Simulation summary

According to DFT-r2SCAN, FeRe₂Si (112) [Imm2, #44] (remark: on the second side of (112), N next to Fe and Re, H to Fe) has a dissociative adsorption barrier of gas-phase NH₃ (r2SCAN) of 0.11 eV, a NH₃ dissociation barrier relative to the adsorbed molecule at the r2SCAN level of 1.14 eV and a r2SCAN transition-state energy for NH₃ dissociation of 0.11 eV.
According to DFT-r2SCAN, Ca₂Li₃ (0001) [R3̄m, #166] (remark: on (0001), N next to Ca, H to Ca and Li) has a dissociative adsorption barrier of gas-phase NH₃ (r2SCAN) of 0.12 eV, a NH₃ dissociation barrier relative to the adsorbed molecule at the r2SCAN level of 0.94 eV and a r2SCAN transition-state energy for NH₃ dissociation of 0.115 eV.